Calculations on the (20-1) surface of Ag2Al2TeSe3 (C2) (ending in Ag over Se, from the bulk band edges) with HSE06 yield an electron affinity of 3.78 eV. With r2SCAN with HSE06 band edges, we obtain for C on N's site in InGa3N4 (P3m1) (site 1b at 1/3 2/3 0.44, in equilibrium with the phases into which the crystal would decompose) (remark: further charges may be stable) a formation energy with Fermi level at valence band top (charge 0) of 3.60 eV and a formation energy with Fermi level at valence band top (charge -1) of 4.06 eV. Calculations on Vac_O in tetragonal K5AgO2S (P4/mmm) with DD-RSH-CAM (remark: further charges may be stable) yield a transition level above valence band (+2/+1) of 0.20 eV, a transition level below conduction band (+2/+1) of 4.49 eV, a transition level above valence band (+1/0) of 2.74 eV and a transition level below conduction band (+1/0) of 1.96 eV. With r2SCAN with HSE06 band edges, we obtain for F_O in rhombohedral Li7TaO6 (R3) (Wyckoff position 9b at (0.05, 0.68, 0.09), most favourable chemical potential limit for the defect) a formation energy with Fermi level in mid gap of -0.20 eV.